{"formula": "gaseous C2H5I", "case": "name: iodoethane", "xc": "r2SCAN-D4//ωB97X-D3(BJ)", "adiabatic ionization energy [eV]": 9.09}
{"formula": "gaseous SiH3(CF3)", "case": "name: (trifluoromethyl)silane", "xc": "CCSD(T)//ωB97X-D3(BJ)", "remark": "not checked against measurements; the ion is at best metastable", "adiabatic ionization energy [eV]": 10.96, "anion vertical detachment energy [eV]": 1.31}
{"formula": "gaseous CHF2CHF", "case": "name: 1,2,2-trifluoroethyl radical", "xc": "ωB97M-V//ωB97X-D3(BJ)", "adiabatic ionization energy [eV]": 9.17}
{"formula": "gaseous Co(CO)2(OH2)", "case": "name: aquadicarbonylcobalt", "xc": "ωB97M-V//ωB97X-D3(BJ)", "remark": "not checked against measurements", "adiabatic ionization energy [eV]": 5.77}
{"formula": "gaseous CHClI", "case": "name: chloroiodomethyl radical", "xc": "B2GP-PLYP-D3(BJ)//ωB97X-D3(BJ)", "adiabatic ionization energy [eV]": 7.94}
{"formula": "gaseous Mo(EtCp)(CO)2", "case": "name: dicarbonyl(ethylcyclopentadienyl)molybdenum", "xc": "ωB97M-V//ωB97X-D3(BJ)", "remark": "not checked against measurements; a ground state's spin is unsure", "adiabatic ionization energy (the cation is rearranged) [eV]": 6.56}
{"formula": "gaseous RhF4", "case": "name: rhodium tetrafluoride", "xc": "CCSD(T)//ωB97X-D3(BJ)", "remark": "not checked against measurements; a ground state's spin is unsure", "adiabatic ionization energy [eV]": 12.35}
{"formula": "gaseous IrF2Cl2", "case": "name: dichlorodifluoroiridium", "xc": "ωB97M-V//ωB97X-D3(BJ)", "remark": "not checked against measurements; a ground state's spin is unsure", "adiabatic ionization energy [eV]": 10.71}
{"formula": "gaseous BMe(CH2tBu)", "case": "name: methyl(neopentyl)boron", "xc": "ωB97M-V//ωB97X-D3(BJ)", "remark": "not checked against measurements", "adiabatic ionization energy [eV]": 5.62}
{"formula": "gaseous CuCl", "case": "name: copper monochloride", "xc": "PBE0-D3(BJ)//ωB97X-D3(BJ)", "remark": "not checked against measurements", "adiabatic ionization energy [eV]": 9.95, "vertical electron affinity [eV]": 1.36, "adiabatic electron affinity [eV]": 1.39, "anion vertical detachment energy [eV]": 1.53}
{"formula": "gaseous PH2Et", "case": "name: ethylphosphine", "xc": "B2GP-PLYP-D3(BJ)//ωB97X-D3(BJ)", "remark": "not checked against measurements", "adiabatic ionization energy [eV]": 8.69}
{"formula": "gaseous CH3Cl", "case": "name: chloromethane", "xc": "r2SCAN-D4//ωB97X-D3(BJ)", "adiabatic ionization energy [eV]": 10.96}
{"formula": "gaseous NBr3", "case": "name: nitrogen tribromide", "xc": "ωB97M-V//ωB97X-D3(BJ)", "remark": "not checked against measurements", "adiabatic ionization energy [eV]": 8.99, "vertical electron affinity [eV]": 1.54, "adiabatic electron affinity [eV]": 2.43}
{"formula": "gaseous Fe(C4H6)", "case": "name: (butadiene)iron", "xc": "ωB97M-V//ωB97X-D3(BJ)", "remark": "not checked against measurements", "adiabatic ionization energy [eV]": 6.25}
{"formula": "gaseous AlMeCl", "case": "name: chloro(methyl)aluminium", "xc": "ωB97M-V//ωB97X-D3(BJ)", "adiabatic ionization energy [eV]": 6.82}
{"formula": "gaseous WF4(SMe)", "case": "name: tetrafluoro(methanethiolato)tungsten", "xc": "ωB97M-V//ωB97X-D3(BJ)", "remark": "not checked against measurements", "adiabatic ionization energy [eV]": 8.57}
{"formula": "gaseous NbO2", "case": "name: niobium dioxide", "xc": "r2SCAN-D4//ωB97X-D3(BJ)", "adiabatic ionization energy [eV]": 7.89}
{"formula": "gaseous [MgF2]2", "case": "name: magnesium difluoride dimer", "xc": "PBE0-D3(BJ)//ωB97X-D3(BJ)", "remark": "not checked against measurements", "adiabatic ionization energy [eV]": 11.81, "vertical electron affinity [eV]": 0.68, "adiabatic electron affinity (the anion is rearranged) [eV]": 1.45, "anion vertical detachment energy (the anion is rearranged) [eV]": 2.48}
{"formula": "gaseous Zr(NEt2)2", "case": "name: bis(diethylamido)zirconium", "xc": "r2SCAN-D4//ωB97X-D3(BJ)", "remark": "not checked against measurements; a ground state's spin is unsure", "adiabatic ionization energy (the cation is rearranged) [eV]": 4.95, "vertical electron affinity [eV]": 0.23, "adiabatic electron affinity [eV]": 0.35}
{"formula": "gaseous Al(tBu)Cl2", "case": "name: (tert-butyl)dichloroaluminium", "xc": "r2SCAN-D4//ωB97X-D3(BJ)", "adiabatic ionization energy [eV]": 8.35}
{"formula": "gaseous CF2ClCFCl", "xc": "ωB97M-V//ωB97X-D3(BJ)", "remark": "not checked against measurements", "adiabatic ionization energy [eV]": 8.62}
{"formula": "gaseous Mg(NMe2)", "case": "name: (dimethylamido)magnesium", "xc": "PBE0-D3(BJ)//ωB97X-D3(BJ)", "remark": "not checked against measurements; a ground state's spin is unsure", "adiabatic ionization energy [eV]": 6.78}
{"formula": "gaseous N2F4", "case": "name: tetrafluorohydrazine", "xc": "r2SCAN-D4//ωB97X-D3(BJ)", "adiabatic ionization energy [eV]": 10.84}
{"formula": "gaseous WFCl2", "case": "name: dichlorofluorotungsten", "xc": "ωB97M-V//ωB97X-D3(BJ)", "remark": "not checked against measurements; a ground state's spin is unsure", "adiabatic ionization energy [eV]": 8.34, "adiabatic electron affinity [eV]": 1.49, "anion vertical detachment energy [eV]": 2.42}
{"formula": "gaseous Ta(NH2)2", "case": "name: diamidotantalum", "xc": "CCSD(T)//ωB97X-D3(BJ)", "remark": "not checked against measurements; a ground state's spin is unsure", "adiabatic ionization energy [eV]": 6.52}
{"formula": "gaseous PH2F", "case": "name: fluorophosphine", "xc": "CCSD(T)//ωB97X-D3(BJ)", "remark": "not checked against measurements", "adiabatic ionization energy [eV]": 9.97}
{"formula": "gaseous CFClBr2", "case": "name: dibromochlorofluoromethane", "xc": "ωB97M-V//ωB97X-D3(BJ)", "remark": "not checked against measurements", "adiabatic ionization energy (the cation is rearranged) [eV]": 10.35, "vertical electron affinity [eV]": 0.01, "adiabatic electron affinity [eV]": 1.27, "anion vertical detachment energy [eV]": 2.93}
{"formula": "gaseous SnCl3(NHMe)", "case": "name: trichloro(methylamido)tin", "xc": "B2GP-PLYP-D3(BJ)//ωB97X-D3(BJ)", "remark": "not checked against measurements; the ion is at best metastable", "adiabatic ionization energy [eV]": 8.86}
{"formula": "gaseous VO(OH)", "case": "name: hydroxooxovanadium", "xc": "B2GP-PLYP-D3(BJ)//ωB97X-D3(BJ)", "remark": "not checked against measurements", "adiabatic ionization energy [eV]": 7.81, "vertical electron affinity [eV]": 1.02, "adiabatic electron affinity [eV]": 1.19, "anion vertical detachment energy [eV]": 1.27}
{"formula": "gaseous CFI", "case": "name: fluoroiodomethylene", "xc": "r2SCAN-D4//ωB97X-D3(BJ)", "adiabatic ionization energy [eV]": 9.11}
{"formula": "gaseous SeMe(CF3)", "case": "name: methyl(trifluoromethyl)selenium", "xc": "r2SCAN-D4//ωB97X-D3(BJ)", "remark": "not checked against measurements", "adiabatic ionization energy [eV]": 9.07, "adiabatic electron affinity (the anion is in loosely held pieces) [eV]": 0.34, "anion vertical detachment energy (the anion is in loosely held pieces) [eV]": 3.14}
{"formula": "gaseous MoCl5(NHtBu)", "case": "name: (tert-butylamido)pentachloromolybdenum", "xc": "B2GP-PLYP-D3(BJ)//ωB97X-D3(BJ)", "remark": "not checked against measurements; the neutral has a lower form; the ion is at best metastable", "adiabatic ionization energy (the cation is rearranged) [eV]": 8.53}